Calculations on Au on Ga's site in wurtzite GaN (P63mc) (charge 0, spin 1, about Cs symmetry, nucleus: Ga with 4 N at 1.94 to 1.95 Å, 3.24 Å from the atom with the most spin, mean of 2 alike) with r²SCAN on HSE06 geometries (remark: the ground state is unsure; the isotropic part lacks core polarization; in a test radical the isotropic part was over 25% off the all-electron value) yield an isotropic hf interaction constant a of ⁶⁹Ga of -27.9 MHz and an axial hyperfine coupling constant b of ⁶⁹Ga (with A∥ = a + 2b) of -0.44 MHz.